First-principles data

Within r2SCAN with semicore states, a Zn atom (bonded to 5 O at 1.89 to 2.33 Å) in amorphous InGaZnO4 generated with a cooling rate of 3 K/ps (defect-free quenched configuration #1) (remark: such values missed their lab check; a learned potential made the glass; the sign means little, as η is near 1) is found to have a ⁶⁷Zn quadrupolar coupling constant C_Q of -27.3 MHz.